| crystal | theory | remark | result |
|---|---|---|---|
| reaction Mo(N(CH3)2)2* + H* → Mo(N(CH3)2)* + HN(CH3)2* on Mo(111) | harmonic transition-state theory on RPBE//rev-vdW-DF2 | a lower minimum lies just before the saddle | log₁₀(k1/s⁻¹), forward step, per site with θ = 1 for each adsorbed reactant, T = 200 °C -0.4; log₁₀(k1/s⁻¹), forward step, per site with θ = 1 for each adsorbed reactant, T = 300 °C 2.1; log₁₀(k1/s⁻¹), forward step, per site with θ = 1 for each adsorbed reactant, T = 400 °C 3.9 |
| surface reaction Ru(PF3)4_ads → Ru(PF3)3_ads + PF3_ads over Ru(0001) | harmonic transition-state theory on RPBE//rev-vdW-DF2 | the saddle has no imaginary mode on a rigid slab | log10 of the rate constant of the forward reaction in s⁻¹ at 200 °C 11.4; log10 of the rate constant of the forward reaction in s⁻¹ at 300 °C 11.5; log10 of the rate constant of the forward reaction in s⁻¹ at 400 °C 11.6; log10 kb (s⁻¹ per site, unit coverages) at 300 °C -6.1 |